Computed values

## V₃N [P6₃22, #182]
r2SCAN meta-GGA results
remark: without LO-TO splitting
ω_max(Γ): 682 cm-1

## Ba4SiGeO8 [Pmn21], at 8 GPa
PET-OMat-S (machine-learned potential) results
remark: without LO-TO splitting
ω_max(Γ): 912 cm-1

## chalcopyrite AgFeSe₂ [I4̄2d, #122]
MACE-MPA-0 (machine-learned potential) results
remark: without LO-TO splitting
ω_max(Γ): 222 cm-1

## AgCuTlInSe₄ [I4̄, #82]
PET-OMat-S (machine-learned potential) results
remark: without LO-TO splitting
ω_max(Γ): 195 cm-1

## CsAgTe [P6₃/mmc, #194]
SevenNet-l3i5 (machine-learned potential) results
remark: without LO-TO splitting
ω_max(Γ): 119 cm-1

## SrMg₂InZn [I4mm, #107]
PET-OMAD-S (machine-learned potential) results
remark: without LO-TO splitting
ω_max(Γ): 229 cm-1

## Ga2In2As2PSb [P2]
SevenNet-l3i5 (machine-learned potential) results
remark: without LO-TO splitting
ω_max(Γ): 306 cm-1

## TeI₃ [Cm, #8]
HSE06+D3 results
remark: without LO-TO splitting
ω_max(Γ): 189 cm-1

## BeHg3S2Se2 [Fmm2], +1% biaxial strain in the (001) plane
HSE06 hybrid DFT results
remark: without LO-TO splitting
ω_max(Γ): 515 cm-1

## ScNb₂Mg [P4/mmm, #123]
HISS results
remark: without LO-TO splitting
ω_max(Γ): 327 cm-1

## CoGeSTe [Cm]
GGA-PBEsol results
remark: without LO-TO splitting
ω_max(Γ): 371 cm-1

## TlCdRhCl₆ [P312, #149], +1% biaxial strain parallel to (101̄0), zero out-of-plane strain
r2SCAN meta-GGA results
remark: without LO-TO splitting
ω_max(Γ): 306 cm-1